Calculated properties

* Zn$_2$SnGeO$_6$ [R3], +1.5% biaxial strain in the (0001) plane: LDA (remark: doubtful: it includes the strain energy of another functional's geometry) energy relative to the unstrained cell 23.94 meV/atom
* tetragonal Pt$_2$Si, +1% biaxial strain in the (001) plane: PET-OMAD-S (machine-learned potential) (remark: doubtful) energy relative to the unstrained cell 1.783 meV/atom, mean in-plane stress, positive in tension 2.088 GPa
* ordered WS$_{0.5}$Se$_{1.5}$ [P3m1], +1% uniaxial strain along [1-100], other dimensions held: GFN1-xTB (tight binding) energy relative to the unstrained cell 1.107 meV/atom, uniaxial stress, positive in tension 1.850 GPa
* RuPt$_4$ [I4/mmm], +1.5% biaxial strain in the (001) plane: SevenNet-0 (machine-learned potential) energy relative to the unstrained cell 3.781 meV/atom, mean in-plane stress, positive in tension 2.535 GPa
* Rb$_2$Au$_2$I$_5$Cl [Cm], -3% biaxial strain in the (100) plane, other dimensions held: PBEsol energy relative to the unstrained cell 11.59 meV/atom, mean in-plane stress, positive in tension -1.814 GPa
* GeSSe [P3m1], +1% uniaxial strain along [1-100], other dimensions held: PBE+D3(BJ) energy relative to the unstrained cell 0.876 meV/atom, uniaxial stress, positive in tension 1.343 GPa
* CuPt-ordered InGaAs2 [R3m], +2% biaxial strain in the (0001) plane, other dimensions held: PBEsol energy relative to the unstrained cell 8.474 meV/atom, mean in-plane stress, positive in tension 2.638 GPa
* Nb$_5$N$_6$ [P6$_3$/mcm], -1% biaxial strain in the (11-20) plane: PET-MAD-S 1.6 (machine-learned potential) energy relative to the unstrained cell 3.673 meV/atom, mean in-plane stress, positive in tension -5.336 GPa
* Cu$_2$NiSn [Pm], +1.5% shear strain between [001] and [010]: PET-OMat-S (machine-learned potential) energy relative to the unstrained cell 0.501 meV/atom, shear stress 0.760 GPa
* ordered AlP$_{0.5}$Sb$_{0.5}$ [R3m], +1% biaxial strain in the (0001) plane: PBEsol energy relative to the unstrained cell 2.094 meV/atom, mean in-plane stress, positive in tension 1.359 GPa
* HfPtS$_2$Se$_2$ [P3m1], +2% uniaxial strain along [1-100]: PBE+D3(BJ) energy relative to the unstrained cell 3.369 meV/atom, uniaxial stress, positive in tension 2.540 GPa
* L12 Pd$_3$Sn [Pm$\bar{3}$m], -0.5% uniaxial strain along [111]: rev-vdW-DF2 energy relative to the unstrained cell 0.260 meV/atom, uniaxial stress, positive in tension -1.016 GPa
* monoclinic Li2ZrO3 [C2/c], -0.5% biaxial strain in the (001) plane: rigid-ion Morse (force field) energy relative to the unstrained cell 0.338 meV/atom, mean in-plane stress, positive in tension -1.094 GPa
* Si2N2O [Cmc21], +2% uniaxial strain along [001]: PBEsol energy relative to the unstrained cell 4.308 meV/atom, uniaxial stress, positive in tension 5.986 GPa
* Ta$_2$NbSi$_6$ [C222], -2% biaxial strain in the (001) plane: SevenNet-l3i5 (machine-learned potential) energy relative to the unstrained cell 11.73 meV/atom, mean in-plane stress, positive in tension -6.621 GPa
* TaVN$_2$ [Imm2], -4.5% uniaxial strain along [010], other dimensions held: PBE energy relative to the unstrained cell 57.10 meV/atom, uniaxial stress, positive in tension -42.55 GPa
* ordered Mg$_{0.25}$Zn$_{0.75}$O [P$\bar{4}$m2], +4.5% uniaxial strain along [110]: PBE0+D3(BJ) (remark: doubtful: it includes the strain energy of another functional's geometry) energy relative to the unstrained cell 6.519 meV/atom
* Ir2CoNiSi4 [Pm], +1.8% shear strain between [001] and [010]: MACE-MPA-0 (machine-learned potential) energy relative to the unstrained cell 1.734 meV/atom, shear stress 2.308 GPa
* MoAsF [R3m], +2.25% uniaxial strain along [1-100], other dimensions held: rVV10 energy relative to the unstrained cell 4.202 meV/atom, uniaxial stress, positive in tension 3.750 GPa
* Cs$_2$LiInCl$_6$ [P4/mmm], +3.6% uniaxial strain along [110], other dimensions held: PBEsol energy relative to the unstrained cell 4.800 meV/atom, uniaxial stress, positive in tension 1.569 GPa
* Al2Cu [I4/mmm], +2% uniaxial strain along [100]: PBE (remark: doubtful) energy relative to the unstrained cell 2.203 meV/atom
* MgZnO2 [P-6m2], -0.75% biaxial strain in the (10-10) plane: rigid-ion Morse (force field) energy relative to the unstrained cell 0.606 meV/atom, mean in-plane stress, positive in tension -1.185 GPa
* SnGeSi2O8 [P1], +2.4% biaxial strain in the (001) plane: PET-OMAD-S (machine-learned potential) energy relative to the unstrained cell 1.738 meV/atom, mean in-plane stress, positive in tension 0.735 GPa
* ordered Cd$_{0.625}$Hg$_{0.375}$Te [Pm], +1.5% biaxial strain in the (010) plane: LDA (remark: doubtful) energy relative to the unstrained cell 2.713 meV/atom